Computed values

Crystal	Space group	Theory	E<sub>form</sub> [eV per atom]
Sn<sub>2</sub>PtS<sub>6</sub>	R-3	rev-vdW-DF2	-0.54